r²SCAN+rVV10 predicts that Cu4GeP8 (I41/a, No. 88) has a theoretical VBM–CBM gap of 1.35 eV.